According to PBEsol ΔSCF on r2SCAN+rVV10 geometries, a surface Ge atom (bonded to H, Si and Ge, and to Si of the adsorbate; 1.5 Å below the adsorbate-free surface's top heavy atom) beside reacted SiH2I2 (split into H2ISi (on Ge) and I (on Si)) on Si$_{0.5}$Ge$_{0.5}$(100) slab with one Si-bound OH and one Ge-bound H per dimer, alternating between the two sides of the row (coverage 0.82 per nm²) (remark: its lab check passed, but had no case like this; one random arrangement of the alloy; a 3p hole stands in for the 3d one; other products may be lower) has a core-level Ge 3d5/2 binding energy (from the vacuum level of the adsorbate-free surface, calibrated to one measured line) of 33.62 eV and a core-level Ge 3d5/2 binding-energy shift (relative to the substrate's own line) of 0.25 eV. At the PBEsol ΔSCF on r2SCAN+rVV10 geometries level, a surface Ge atom (bonded to H and 3 Ge; 0.4 Å below the adsorbate-free surface's top heavy atom) beside the adsorbed product of the step N2H4 → NHNH2* + H* (N2H4 dissociates at a bond to H) on bare Ge(100) in the p(2×2) buckled-dimer reconstruction (coverage 0.78 per nm²) (remark: a 3p hole stands in for the 3d one; the product may have lower forms) shows a core-level Ge 3d5/2 binding energy (from the vacuum level of the adsorbate-free surface, calibrated to one measured line) of 33.63 eV and a core-level Ge 3d5/2 binding-energy shift (relative to the substrate's own line) of -0.19 eV.